DFT results

DFT-r2SCAN gives orthorhombic GaSc3 (Immm) a net magnetic moment of 0.0 μB per atom. r2SCAN+U predicts that monoclinic MnMgNa2O4 (P2/m) has an electrons per atom (filled shells, Mn 3d) of 4.8, a band centre from the valence band top (filled shells, Mn 3d) of -3.94 eV, an electrons per atom (filled shells, O 2p) of 5.2 and a band centre from the valence band top (filled shells, O 2p) of -2.33 eV. DFT-r2SCAN predicts that Ag3Au8Zn2 (Cmmm) has a nearest neighbours (Au–Zn) of 2.62 Å and a nearest neighbours (Ag–Au) of 2.84 Å. r2SCAN shifted to the HSE06 gap gives orthorhombic ordered Rb0.5Li0.5PO3 (Fdd2) a refractive index at long wavelengths of 1.53, an electronic permittivity of 2.34, a refractive index at 589 nm of 1.54, a birefringence at long wavelengths of 0.009, a birefringence at 589 nm of 0.009 and a Abbe number of 83. r2SCAN+rVV10 shifted to the HSE06 gap gives Nb3I7Cl (P3m1) a refractive index at 589 nm (across c) of 3.20 and a refractive index at 589 nm (along c) of 2.78. DFT-r2SCAN gives orthorhombic Pt2PdCa6 (Immm) a states at Fermi level with spin-orbit coupling of 0.26 per eV per atom. r2SCAN+rVV10 gives RbGaBr4 (Pnma) an energy above hull of 11 meV/atom, a cohesive energy of 2.99 eV/atom and a density of 3.77 g/cm³. r2SCAN+rVV10 gives C4H12Cu2F4N2O4 (C2/c) a bulk modulus of 21 GPa.